Computed values

PBEsol gives HfTi2Ni2Si3 (Pm, monoclinic) ((001) plane strained biaxially by +3%) an electronic density of states near the Fermi level (within about 0.2 eV) of 1.025 states/eV per atom, a total energy per atom referenced to zero strain of 5.887 meV atom⁻¹ and a mean in-plane normal stress in the tension-positive convention of 2.515 GPa. AM05 predicts that NaGa4 (I4/mmm) (+0.5% uniaxial strain along [001]) (remark: without LO-TO splitting) has a highest-frequency Γ mode without LO–TO splitting of 250 1/cm. PBE predicts that a sheet of As4P3I3 (strained +1% along both in-plane axes) (remark: doubtful) has a VBM depth below vacuum of 5.37 eV. PET-OMat-S (machine-learned potential) gives InTe (Fm-3m) (at 2 GPa) (remark: without LO-TO splitting) a highest-frequency Γ mode without LO–TO splitting of 82 1/cm. PBE predicts that LiBiSn2O6 (R3) has a harmonic average of the effective mass of holes over crystal directions of 1.698 m0. SevenNet-l3i5+D3(BJ) (machine-learned potential) gives zinc-blende hafnium monocarbide (ε_[111] = +2.4%, uniaxial) (remark: without LO-TO splitting) a highest-frequency Γ mode without LO–TO splitting of 482 1/cm. HSE06@PBE gives calcium acetylide (R-3m, rhombohedral) a calculated smallest direct gap of 5.228 eV. PBEsol predicts that V2CO (R-3m) (at 3 GPa) has a volume change of -1.076 %.